{"formula": "MgTe3", "sg": "P-421m", "xc": "PBE", "remark": "without LO-TO splitting", "highest zone-center phonon [cm⁻¹]": 229}
{"formula": "In2AlAs3", "sg": "Pm", "xc": "MACE-MPA-0 (machine-learned potential)", "remark": "without LO-TO splitting", "highest zone-center phonon [cm⁻¹]": 326}
{"formula": "Co2Ni", "sg": "P4/nmm", "xc": "MACE-MPA-0 (machine-learned potential)", "remark": "without LO-TO splitting", "highest zone-center phonon [cm⁻¹]": 245}
{"formula": "Ba3SiSe", "sg": "Pm-3m", "xc": "PBE", "remark": "without LO-TO splitting", "highest zone-center phonon [cm⁻¹]": 184}